Formula  Symmetry  Case  Theory  Remark  Result
tetragonal Ag2Ga2Y  I4/mmm  -  mBEEF  -  electronic density of states near the Fermi level (within about 0.2 eV) 0.447 states/eV per atom
CaAlGaPo4  I222  -  DFT-HSE06  -  volume per atom 34.1 Å^3/atom
orthorhombic BiNiSc2  Amm2  -  AM05  -  electronic density of states near the Fermi level (within about 0.2 eV) 0.653 states/eV per atom; average v_F 2.787 10⁵ m/s
Rb2NaAuO  P4/mmm  -  DFT-PBEsol  -  electron effective mass 0.33 mₑ
Ga2Al2Te5Se  P1  -  PET-MAD-S 1.6+D3(BJ) (machine-learned potential)  -  Voigt–Reuss–Hill shear modulus 19.45 GPa; VRH Young's modulus 47.65 GPa; max. Γ phonon freq. (computed cell) 381.8 cm-1; ΔH_mix relative to GaAlSe3 (Cc) and GaAlTe3 (Cc) 3.624 meV per atom; VRH Poisson's ratio 0.225; longitudinal wave speed c_L in a polycrystal 3.324 km/s
monoclinic As3Mg2SbSr4  Cm  -  DFT-r2SCAN  -  mass per unit volume 4.093 g cm⁻³; avg. NN distance r_NN 2.876 angstrom; a 16.96 angstrom; cell parameter along the b axis 4.506 angstrom; c-axis length 7.916 angstrom; lattice angle β of the conventional cell 90.63 degrees
orthorhombic AgPtVW  Pmmm  -  DFT-HSE06  -  electronic density of states near the Fermi level (within about 0.2 eV) 0.731 states/eV per atom; average v_F 4.076 10⁵ m/s; Voigt–Reuss–Hill shear modulus 83.10 GPa; VRH Young's modulus 223.2 GPa; VRH Poisson's ratio 0.343; longitudinal wave speed c_L in a polycrystal 4.829 km/s
tetragonal CoFe3Ni2  P4/mmm  -  DFT-PBEsol  -  a 2.477 angstrom; c-axis length 10.55 angstrom; mass per unit volume 8.824 g cm⁻³; avg. NN distance r_NN 2.477 angstrom
KAuC2  P42/mmc  -  TPSS  -  volume per atom 26.7 Å^3/atom
trigonal Al3AsPSb  P3m1  -  DFT-r2SCAN  -  electron effective mass 0.33 mₑ
wurtzite beryllium sulfide  -  +1% biaxial strain in the (0001) plane  AM05  -  volume per atom 14.5 Å^3/atom
tetragonal AuInSc2  P4/mmm  at 1 GPa  HISS  doubtful  average v_F 6.909 10⁵ m/s